Simulation summary

## substrate-free HfO<sub>2</sub> film with a thickness of 5 cation layers, cut parallel to the (111) plane of the polar Pca21 crystal, polarization axis c, +1.5% applied biaxial strain, adsorbate-free
r2SCAN on r2SCAN+rVV10 geometries results
remark: not checked against measurements
bulk energy change from the unstrained monoclinic (P21/c) phase to the parent crystal at the slab's strain: 73.8 meV per cation
ΔE<sub>vac</sub> (P+ surface minus P− surface): -1.82 eV

## a free-standing (101) film of 5 cation layers cut from tetragonal (P42/nmc) Hf0.5Zr0.5O2, indexed on a 3.6 × 3.6 × 5.2 Å cell, Hf and Zr in alternate planes, at +1.5% biaxial strain, bare
one-shot HSE06 on r2SCAN+rVV10 orbitals and geometries results
remark: not checked against measurements
bulk energy change from the unstrained monoclinic (P21/c) phase to the parent crystal at the slab's strain: 135.2 meV per cation

## substrate-free ZrO<sub>2</sub> film with a thickness of 6 cation layers, cut parallel to the (001) plane of the polar Pca21 crystal, polar axis ∥ c, biaxial strain ε = +3%, uncapped, P+ and P− faces as in the as-cut film
LDA on r2SCAN+rVV10 geometries results
remark: not checked against measurements
bulk energy change from the unstrained monoclinic (P21/c) phase to the parent crystal at the slab's strain: 167.6 meV per cation